Q: What does DFT (r2SCAN) give for YBiSc8Ga2N12 in C2/m?
A: The heat of formation is -1.44 eV atom⁻¹.

Task: estimate the PW91 result for KPtIn in F-43m, #216 (remark: doubtful: it includes the strain energy of another functional's geometry).
Answer: heat of formation -0.05 eV atom⁻¹

Q: What does rev-vdW-DF2 give for TaSi2C3 in P3m1, #156?
A: The heat of formation is 0.53 eV atom⁻¹.

Task: estimate the DFT (PBE) result for La3YO6 in Pm, #6.
Answer: heat of formation -3.46 eV atom⁻¹

Q: What does r2SCAN+rVV10 give for Cd2InP in Cmcm (remark: doubtful: it includes the strain energy of another functional's geometry)?
A: The heat of formation is 0.08 eV atom⁻¹.

Task: estimate the DFT (PBE) result for ScInGaN3 in Cm, #8 (remark: doubtful: it includes the strain energy of another functional's geometry).
Answer: heat of formation -0.61 eV atom⁻¹

When WO2 (P21/c) is measured, the formation enthalpy is -134 kcal/mol.
Q: What does DFT-LDA give for rutile WO2 in P42/mnm (remark: doubtful: it includes the strain energy of another functional's geometry)?
A: The heat of formation is -2.30 eV atom⁻¹.

Q: What does MACE-MPA-0 (machine-learned potential) give for Hf3V2 in P3m1, #156?
A: The heat of formation is 0.25 eV atom⁻¹.